At the evGW0@r2SCAN level, Mg4SSe3 [Pmm2] shows a calculated direct band gap of 4.634 eV.
At the DFT (r2SCAN) level, In2Ti3Ta3 [I4mm] shows a formation energy per atom of -0.15 eV per atom.
At the hybrid DFT (HSE06) level, Mo3V3Si2 [R32] (+3.6% shear strain between [1-100] and [0001]) shows a calculated energy band gap of 0.00 eV.
According to hybrid DFT (HSE06), TlSe-type GaInSe2 [I4/mcm] (+2.4% biaxial strain in the (001) plane) has a mean atomic volume of 27.4 Å³/atom.
According to N12, WCo3 [R-3m] (remark: doubtful: it includes the strain energy of another functional's geometry) has a formation energy per atom of -0.12 eV per atom.
At the MACE-MPA-0+D3(BJ) (machine-learned potential) level, C3H10Cl2N2O4 [P-1] shows a formation energy per atom of -0.33 eV per atom.
At the DFT (r2SCAN) level, PtNbGe [Pnma] shows a compression modulus of 204 GPa.
According to SevenNet-l3i5 (machine-learned potential), RuHfGe [Pnma] (+0.5% biaxial strain in the (100) plane) has an E_strain of 0.436 meV/atom and an average in-plane stress (tensile positive) of 0.849 GPa.